According to r²SCAN+U+rVV10, VCl3·6H2O (space group P21/c) has a stiffness coefficient c11 of 36.7 GPa, a stiffness coefficient c12 of 17.2 GPa, a stiffness coefficient c13 of 16.8 GPa, a stiffness coefficient c22 of 33.7 GPa, a stiffness coefficient c23 of 14.0 GPa and a stiffness coefficient c33 of 29.1 GPa.
According to DFT (r2SCAN), Y2IrO6 (space group P21/c) has a stiffness coefficient c44 of 62.2 GPa, a stiffness coefficient c55 of 38.5 GPa, a stiffness coefficient c66 of 59.8 GPa, a stiffness coefficient c15 of -16.0 GPa, a stiffness coefficient c25 of 3.8 GPa and a stiffness coefficient c35 of -11.3 GPa.
At the r²SCAN+rVV10 level, CsNd2CuSe4 (cesium neodymium copper selenide) (space group #63) shows a stiffness coefficient c44 of 20.7 GPa, a stiffness coefficient c55 of 24.6 GPa and a stiffness coefficient c66 of 38.4 GPa.
According to DFT (r2SCAN), Co2PS3 (space group #4) has a stiffness coefficient c44 of 89.8 GPa, a stiffness coefficient c55 of 89.7 GPa, a stiffness coefficient c66 of 92.1 GPa, a stiffness coefficient c15 of 5.7 GPa, a stiffness coefficient c25 of -19.6 GPa and a stiffness coefficient c35 of 22.0 GPa.